At the PBE0-D3(BJ)//ωB97X-D3(BJ) level, gaseous Rh(CO)(NO) (name: carbonyl(nitrosyl)rhodium) (remark: not checked against measurements) shows a vertical ionization potential of 8.59 eV, a vertical electron affinity of 0.82 eV and a vertical photodetachment energy of the anion of 1.68 eV. At the CCSD(T)//ωB97X-D3(BJ) level, gaseous TaS (name: tantalum monosulfide) (remark: not checked against measurements; a ground state's spin is unsure) shows a vertical ionization potential of 7.56 eV and an adiabatic ionization energy of 7.58 eV. According to PBE0-D3(BJ)//ωB97X-D3(BJ), gaseous AlCl(OH2) (name: aquachloroaluminium) (remark: not checked against measurements) has a vertical ionization potential of 8.28 eV, an adiabatic ionization energy of 7.49 eV, an adiabatic EA with the anion optimized to a complex of weakly interacting fragments of 0.37 eV and a vertical detachment energy (VDE) of the anion as a loosely bound fragment complex of 0.82 eV. At the ωB97M-V//ωB97X-D3(BJ) level, gaseous CFClBr (name: bromochlorofluoromethyl radical) (remark: not checked against measurements) shows a vertical ionization potential of 8.93 eV, a vertical electron affinity of 0.81 eV, an AEA of 2.21 eV and a vertical photodetachment energy of the anion of 3.43 eV.